[r²SCAN] CrPtZn2 (space group Fm-3m, no. 225): largest on-site spin moment (sphere-integrated) = 3.50 Bohr magnetons
[r2SCAN+rVV10] Ce2SiBr2 (space group R-3m, no. 166): largest on-site spin moment (sphere-integrated) = 1.01 Bohr magnetons
[r2SCAN+rVV10] K6MnTe4 (space group P6_3mc, no. 186): largest on-site spin moment (sphere-integrated) = 4.40 Bohr magnetons, splitting between spin-up and spin-down bands averaged over the top 1 eV of filled states = 0.004 eV, splitting between spin-up and spin-down bands averaged over the bottom 1 eV of empty states = 0.003 eV, relative energy of the lowest-lying non-altermagnetic spin structure (lowest altermagnet taken as zero) = 0.2 meV per magnetic atom
[r²SCAN] Hf2MoCo (space group P4/mmm): largest on-site spin moment (sphere-integrated) = 1.28 Bohr magnetons